DFT results

transition-state theory on HSE06-D3(BJ)//r2SCAN+rVV10 with a CCSD(T) cluster correction gives the etch step (*Si)(*SiF)2SiF + H2O(g) → (*Si)(*SiF)SiF(OH) + *SiHF (H2O breaking the Si-Si chain bond) on slab of Si(110) whose top-layer atoms are each capped with one F (1.25 nm² surface cell) (remark: r2SCAN+rVV10 missed its lab check on barriers) a base-10 logarithm of the reaction rate in s⁻¹ per unoccupied site, starting from the gaseous reactant at 1 Torr and 25 °C of -46.9, a base-10 logarithm of the reaction rate in s⁻¹ per unoccupied site, starting from the gaseous reactant at 1 Torr and 250 °C of -25.7, a base-10 logarithm of the reaction rate in s⁻¹ per unoccupied site, starting from the gaseous reactant at 1 Torr and 600 °C of -14.2, a decadic logarithm of the barrier-crossing rate constant in s⁻¹ from the adsorbed state at 25 °C of -41.6, a decadic logarithm of the barrier-crossing rate constant in s⁻¹ from the adsorbed state at 250 °C of -18.6 and a decadic logarithm of the barrier-crossing rate constant in s⁻¹ from the adsorbed state at 600 °C of -6.4. transition-state theory on HSE06-D3(BJ)//r2SCAN+rVV10 gives the etch step (*O)3SiF + ClF3(g) → (*O)2SiF2 + *OClF2 (ClF3 breaking the Si-O back bond) on amorphous SiO2 with a surface OH concentration of 4.1 × 10¹⁴ cm⁻² (Si site with initial bond lengths Si-F 1.59 Å and Si-O 1.60, 1.61, 1.63 Å, breaking the 1.63 Å bond, 1.45 nm² cell) (remark: r2SCAN+rVV10 missed its lab check on barriers; a lower path may exist; one patch of a glass that a learned potential made; one site of one small amorphous model; the reference surface relaxed to a lower form; the surface is metastable, as it has a lower form) a base-10 logarithm of the reaction rate in s⁻¹ per unoccupied site, starting from the gaseous reactant at 1 Torr and 25 °C of -7.7, a base-10 logarithm of the reaction rate in s⁻¹ per unoccupied site, starting from the gaseous reactant at 1 Torr and 250 °C of -4.2, a base-10 logarithm of the reaction rate in s⁻¹ per unoccupied site, starting from the gaseous reactant at 1 Torr and 600 °C of -2.1, a decadic logarithm of the barrier-crossing rate constant in s⁻¹ from the adsorbed state at 25 °C of -4.6, a decadic logarithm of the barrier-crossing rate constant in s⁻¹ from the adsorbed state at 250 °C of 2.6 and a decadic logarithm of the barrier-crossing rate constant in s⁻¹ from the adsorbed state at 600 °C of 6.4. transition-state theory on rev-vdW-DF2//r2SCAN+rVV10 predicts that the reaction GaCl3(g) + H* → GaCl2* + HCl(g) (exchange with a surface group; the two bonds swap partners) at a surface Ge atom next to Ge on H-covered Si(001)-2×1 (2.36 nm² cell) (remark: not checked against measurements) has a log₁₀ of the rate of crossing the barrier from the gas, per free site, in s⁻¹, at p = 1 Torr and T = 400 °C of -0.7, a log₁₀ of the rate of crossing the barrier from the gas, per free site, in s⁻¹, at p = 1 Torr and T = 600 °C of 0.0, a log₁₀ of the rate of crossing the barrier from the gas, per free site, in s⁻¹, at p = 1 Torr and T = 800 °C of 0.6, a log₁₀ of the rate of crossing the barrier from the gas, per free site, in s⁻¹, at p = 1 Torr and T = 1000 °C of 1.0, a log k (base 10, s⁻¹) referenced to the adsorbed state, T = 400 °C of 5.9 and a log k (base 10, s⁻¹) referenced to the adsorbed state, T = 600 °C of 7.6. transition-state theory on ωB97M-V//r2SCAN+rVV10 gives the reaction SiCl2(g) + CH3* → CH2(SiHCl2)* (insertion in a surface bond) at a surface C atom on otherwise H-terminated 4H-SiC(000-1) (neighbouring C capped by H, 0.98 nm² simulation cell) (remark: not checked against measurements) a log₁₀ of the rate of crossing the barrier from the gas, per free site, in s⁻¹, at p = 1 Torr and T = 1100 °C of -5.1, a log₁₀ of the rate of crossing the barrier from the gas, per free site, in s⁻¹, at p = 1 Torr and T = 1350 °C of -3.9 and a log₁₀ of the rate of crossing the barrier from the gas, per free site, in s⁻¹, at p = 1 Torr and T = 1600 °C of -3.0.